compound & system & functional & remark & energy change on adding nitrogen to the stoichiometric interface from N2 at 0 K, no correction applied [eV per N added] \\
\hline
wurtzite Al0.67Sc0.33N(0001) capacitor with Ru(0001) electrodes under short-circuit boundary conditions & 8 cation planes thick, ordered alloy with zigzag chains of the rarer cation, hcp Ru strained to fit the film, abrupt single-domain model, with 2/3 N added for each outermost cation at its top interface, polarized away from the top interface & PBEsol with a finer k-mesh on r2SCAN+rVV10 geometries & not checked against measurements; includes any change in the interface's reconstruction & 0.50 \\
wurtzite-phase AlN (0001) layer between two grounded Ti-terminated TiN (111) contacts & 8 cation planes thick, rock-salt TiN strained to fit the film, abrupt single-domain model, with 1 N added for each outermost cation at its top interface, polarized toward the top interface & LDA on r2SCAN+rVV10 geometries & not checked against measurements; includes any change in the interface's reconstruction & -2.94 \\
a shorted capacitor of polar (Pca21) Hf0.5Zr0.5O2 (001) between Ta-ended TaN(111) electrodes & 8 cation planes thick, ordered alloy, rock-salt TaN strained to fit the film, abrupt single-domain model, polarization counted from cubic fluorite, with 1/2 N added for each outermost cation at its top interface, polarized toward the top interface & RPBE on r2SCAN+rVV10 geometries & not checked against measurements; an electrode reconstructed; the film became distorted at an interface; an electrode reconstructed in the reference capacitor; includes any change in the interface's reconstruction & -2.41 \\